At the PBE level, t-HfO<sub>2</sub> shows an energy difference ΔE with respect to the Pbca phase of 46.32 meV atom⁻¹. According to PBEsol, OSSn [P2<sub>1</sub>3, cubic] (remark: doubtful) has a mean nearest-neighbour (NN) spacing of 2.296 Å, a length of lattice vector a of 5.729 Å and an average nearest-neighbor distance at the 3-coordinate Sn site of 2.116 Å. According to PBE, Cu [Fm-3m] (+1.6% uniaxial strain along [110]) has a density of electronic states g(E) within roughly 0.2 eV on either side of the Fermi level of 0.297 states/eV per atom, a mean Fermi speed of 10.91 10⁵ m/s, an energy relative to the unstrained structure of 1.086 meV atom⁻¹ and a uniaxial stress σ (positive in tension) of 1.633 GPa. According to SevenNet-0 (machine-learned potential), Bi2RuFeO6 [P4/mmm] has a lowest q = 0 optical phonon frequency ν<sub>opt</sub> (minus sign if imaginary) of -270.4 1/cm. At the BLYP level, Al3B5N8 [C2] (remark: doubtful: it includes the strain energy of another functional's geometry) shows a formation energy from the elements of -1.31 eV/atom. At the PBEsol level, RuSiZr [P-62m, hexagonal] (+4.5% shear strain between [1-100] and [11-20]) shows a mean nearest-neighbour (NN) spacing of 2.550 Å, a shortest Zr nearest-neighbour distance of 2.696 Å and a longest center-to-vertex distance in the Zr coordination polyhedron of 3.076 Å. At the r2SCAN level, CaO<sub>3</sub>Zr [R-3, rhombohedral] (remark: doubtful: it includes the strain energy of another functional's geometry) shows a formation energy from the elements of -3.62 eV/atom. Measurements on CaO3Zr (Pnma) find a formation enthalpy of -1766.9 kJ/mol (298 K). At the PBEsol level, AlAs<sub>3</sub>In<sub>2</sub> [P-3m1, trigonal] shows an average volume per atom of 21.1 A^3/atom.